Calculated properties

crystal; symmetry; system; method; remark; result; observed
BaCu6HgIn6O14; R-3, #148; -; HSE; -; formation enthalpy -1.2 eV atom⁻¹; -
barytocalcite Ba0.5Ca0.5CO3; -; -; r²SCAN; -; "shear modulus 30 GPa; tensile modulus 77 GPa"; -
B27 TiSi; -; (210) facet; r²SCAN; on (210), C next to Ti, H to Si and Ti; "dissociative adsorption barrier of gas-phase CH4 (r2SCAN) 1.08 eV; activation barrier Ea for CH4(ads) dissociation calculated with the r2SCAN functional 1.24 eV; r2SCAN TS energy for CH4 dissociation relative to the gas-phase molecule and clean surface 1.08 eV; final-state energy for CH4 dissociation onto adjacent sites (r2SCAN) 0.81 eV"; -
monoclinic Ag2Te; -; -; r²SCANh; -; calculated band gap 0.2 eV; band gap 0.06 eV